Simulation summary

splitting of surface-bound SiHI into surface-bound SiH and one iodine adatom on the silicon/titanium-terminated (131) face of C54 TiSi2 (a-axis shortest, c-axis longest) by r2SCAN+rVV10//rev-vdW-DF2 (remark: the same calculation in rev-vdW-DF2 missed its lab check) => activation energy from the adsorbed reactant 0.06 eV
the reaction Al(CH2CHCH2)(C2H5)* → Al(CH2CHCH2)* + C2H5* on Al/Ni-terminated NiAl(110) by r2SCAN+rVV10//rev-vdW-DF2 (remark: the same calculation in rev-vdW-DF2 missed its lab check) => activation energy from the adsorbed reactant 0.91 eV
RhO(chd)* dissociation to RhO* + chd* on the (211) surface of rhodium, chd: 1,3-cyclohexadiene by r2SCAN+rVV10//rev-vdW-DF2 (remark: the same calculation in rev-vdW-DF2 missed its lab check; the barrier may be too low, as DFT didn't follow the whole path; the slab's lower magnetic state isn't used) => activation energy from the adsorbed reactant 0.13 eV
the reaction NiCp2* → Ni(cyclo[CCHCHCHCH])(Cp)* + H* on Ni/Si-terminated NiSi(111) by RPBE//rev-vdW-DF2 => activation energy from the adsorbed reactant 1.13 eV, transition-state energy referenced to the vapor-phase reactant 0.46 eV
ring opening of adsorbed cyclo[C(CHC)CCCHCH] to CCHCHC(C)CHC* on Ir(111) by r2SCAN+rVV10//rev-vdW-DF2 (remark: the same calculation in rev-vdW-DF2 missed its lab check; the saddle has no imaginary mode on a rigid slab; DFT didn't follow the whole path) => activation energy from the adsorbed reactant 0.16 eV
SiH2_ads → SiH_ads + H_ads on silicon-terminated tetragonal WSi2(112) by rev-vdW-DF2 (remark: this method missed its lab check; the barrier may be too low, as DFT didn't follow the whole path) => activation energy from the adsorbed reactant 0.56 eV
the reaction SiH2I2* → SiH2I* + I* on Si-terminated CoSi2(111) by rev-vdW-DF2 (remark: this method missed its lab check) => activation energy from the adsorbed reactant 0.34 eV, transition-state energy referenced to the vapor-phase reactant -0.19 eV
dissociation of adsorbed SiFCH3 into adsorbed SiCH3 and F on the Co/Si-terminated CoSi(100) surface by r2SCAN+rVV10//rev-vdW-DF2 (remark: the same calculation in rev-vdW-DF2 missed its lab check; the slab's lower magnetic state isn't used) => activation energy from the adsorbed reactant 0.38 eV
elementary step Si2Cl6* + * → SiCl2SiCl3* + Cl* on NbSi2(10-12) with Si termination by r2SCAN+rVV10//rev-vdW-DF2 (remark: the same calculation in rev-vdW-DF2 missed its lab check) => activation energy from the adsorbed reactant 0.40 eV, transition-state energy referenced to the vapor-phase reactant -0.14 eV
splitting of BH2N(CH3)2* into co-products N(CH3)2* and BH2* on the (110) face of molybdenum by optB88-vdW//rev-vdW-DF2 (remark: the same calculation in rev-vdW-DF2 missed its lab check) => activation energy from the adsorbed reactant 1.22 eV, transition-state energy referenced to the vapor-phase reactant -1.17 eV
SiCl3N(C(CH3)(NCH3))(CH3)* → Me-amd* + SiCl3* on Si-terminated IrSi(011) (b < a < c), Me-amd: N,N'-dimethylacetamidinate by optB88-vdW//rev-vdW-DF2 (remark: the same calculation in rev-vdW-DF2 missed its lab check; a lower, chelated state may have been missed; only an estimate, as no saddle converged) => activation energy from the adsorbed reactant 0.61 eV
dissociation of adsorbed CH3NHCH into adsorbed CH3NHC and H on the Al/Co-terminated CoAl(110) surface by rev-vdW-DF2 (remark: this method missed its lab check; the saddle is mainly another motion than the bond's breaking) => activation energy from the adsorbed reactant 0.31 eV
reaction ScCp2Cl* → Sc(cyclo[CCHCHCHCH])CpCl* + H* on Al/Sc-terminated Al3Sc(111) by rev-vdW-DF2 (remark: this method missed its lab check) => activation energy from the adsorbed reactant 0.59 eV, transition-state energy referenced to the vapor-phase reactant -0.81 eV
elementary step Ni(cyclo[CCHCHCHCH])(ads) → Ni(ads) + cyclo[CCHCHCHCH](ads) on the Ni(111) surface by RPBE//rev-vdW-DF2 (remark: the saddle has no imaginary mode on a rigid slab) => activation energy from the adsorbed reactant 0.78 eV
transformation of surface-bound Ti(NH)I into surface-bound Ti(HI)N on the nitrogen/titanium-terminated (100) face of TiN by optB88-vdW//rev-vdW-DF2 (remark: the same calculation in rev-vdW-DF2 missed its lab check) => activation energy from the adsorbed reactant 3.06 eV
formation of Mo(H2O)(NH2)* from Mo(NH3)(OH)* on the Mo/N-terminated (001) surface of β-Mo2N by r2SCAN+rVV10//rev-vdW-DF2 (remark: the same calculation in rev-vdW-DF2 missed its lab check; only an estimate, as no saddle converged; further bonds break past the saddle) => activation energy from the adsorbed reactant 1.12 eV